DFT-HSE06 run on β-gallium oxide, pair made of substitutional zirconium on the gallium site and a vacancy on the gallium sublattice (ZrGa–VGa), on Ga bonded to 4 O at 1.84 Å on average and Ga bonded to 4 O at 1.84 Å on average, magnetization 2 μB per cell at charge +2 and 1 μB per cell at charge +1 (remark: the same atoms are lower as another defect; one charge is never the lowest (negative U); the pair isn't bound at some charges; the carrier changes its orbital on the way; one vibration describes it poorly; the host also self-traps holes; such barriers missed their lab check, and real ones can be far lower) finished: activation barrier for capture of a hole at charge +1, Marcus model = 0.08 eV